DFT results

When Ta on Ga's site in ZnInGaO4 (R3m) (ordered model, charge +2) is calculated with DFT (r2SCAN), the displacement of Ta from the lattice site is 0.00 Å.

When the reaction O-H* + Ru(EtCp)2 → O-Ru(EtCp)* + EtCpH (Ru(EtCp)2 = bis(ethylcyclopentadienyl)ruthenium) at a full inhibitor layer of (diethylamino)trimethylsilane (bound by SiMe3(NEt2) + H* → SiC3H9* + C4H11N; 2.8 per nm²), less one molecule per cell, on a-SiO2 slab with 4.1 surface OH per nm² (1.45 nm² supercell, gas pressure 10 Pa) is calculated with transition-state theory on rev-vdW-DF2//r2SCAN+rVV10 (remark: not checked against measurements; one patch of a glass that a learned potential made; the slab has a lower form; with estimated vibrations), the Arrhenius activation energy of the reaction from the adsorbed state (250 °C) is 2.37 eV, the log10 of the rate constant of the reaction from the adsorbed state in s⁻¹ (250 °C) is -11.8, the log10 of the reverse rate constant in s⁻¹ (250 °C) is 5.8, the Arrhenius activation energy of desorption of the gaseous product (250 °C) is 0.97 eV, the log10 of the rate constant of desorption of the gaseous product in s⁻¹ (250 °C) is 8.4 and the log10 of the reaction probability per collision (250 °C) is -23.9.